Calculated properties

When an O atom (neighbours Ga at 1.83 Å (which has 4 O), Zn at 1.94 Å (4 O), In at 2.14 Å (5 O); H at 2.25 Å; 2.25 Å from the defect) at interstitial H (charge 0; as H on metal; nearest metals Zn at 1.7 Å, Ga at 2.1 Å, Zn at 2.8 Å, Ga at 3.2 Å and In at 3.4 Å) in amorphous InGaZnO4 (cooled at 3 K/ps) is calculated with HSE06 on r²SCAN geometries (remark: a learned potential made the glass; this form is never the stable one in HSE06), the contact hyperfine parameter for O-17 is -75.0 MHz, the ¹⁷O hyperfine coupling Axx (smallest-magnitude principal value) is -52.0 MHz, the ¹⁷O hyperfine principal value (intermediate in magnitude) is -52.0 MHz and the ¹⁷O HFC tensor principal value of greatest magnitude is -122 MHz.